First-principles data

Task: estimate the WC result for InTaO$_4$ [C2/m] (remark: doubtful: it includes the strain energy of another functional's geometry).
Answer: ΔH$_f$ -2.36 eV/atom

Q: What does OFR2 give for CoIrAl$_2$O$_8$ [Immm] (remark: doubtful)?
A: The ΔH$_f$ is -1.77 eV/atom.

Q: What does PET-OMat-S (machine-learned potential) give for AgSn$_2$Sb [R-3m]?
A: The ΔH$_f$ is 0.05 eV/atom.

Q: What does HSE06 give for Sc$_4$Li$_3$AgSe$_8$ [I-4]?
A: The ΔH$_f$ is -1.63 eV/atom.

Task: estimate the MACE-MPA-0 (machine-learned potential) result for Y$_2$PdPtAs$_2$ [Pmc2$_1$].
Answer: ΔH$_f$ -1.20 eV/atom

Q: What does PBEsol give for Mn$_2$FeCo$_5$Ni$_{12}$ [Pm]?
A: The ΔH$_f$ is -0.01 eV/atom.

Task: estimate the r2SCAN result for chalcopyrite CdGeP$_2$.
Answer: ΔH$_f$ -0.16 eV/atom
When it is measured, the formation enthalpy is -97.2 kJ/mol.

Task: estimate the MS-PBEl result for AlGa$_3$Se$_2$S$_2$Te$_2$ [P1] (remark: doubtful: it includes the strain energy of another functional's geometry).
Answer: ΔH$_f$ -0.61 eV/atom

Task: estimate the LAK result for CsRbMg$_4$Hg$_4$As$_6$ [Fmmm] (remark: doubtful: it includes the strain energy of another functional's geometry).
Answer: ΔH$_f$ -0.27 eV/atom

Q: What does r2SCAN+D3(BJ) give for ZrS$_2$I$_2$ [C2/m]?
A: The ΔH$_f$ is -1.31 eV/atom.

Task: estimate the r2SCAN+rVV10 result for Sn$_3$Sb$_6$Te$_{11}$Se [Cm].
Answer: ΔH$_f$ -0.18 eV/atom

Q: What does HSE06 give for CuAgAl$_2$STe$_3$ [P1]?
A: The ΔH$_f$ is -0.58 eV/atom.

Q: What does r2SCAN give for Fe$_2$Pt$_5$Ni$_3$ [C2/m] (remark: doubtful: it includes the strain energy of another functional's geometry)?
A: The ΔH$_f$ is -0.26 eV/atom.

Task: estimate the r2SCAN result for B3Si [Imma].
Answer: ΔH$_f$ -0.04 eV/atom

Task: estimate the HSE06 result for Ti4Au4AlIn3 [Imm2].
Answer: ΔH$_f$ -0.33 eV/atom

Task: estimate the r2SCAN result for Ba$_5$Bi$_2$O$_2$ [C2/m].
Answer: ΔH$_f$ -1.86 eV/atom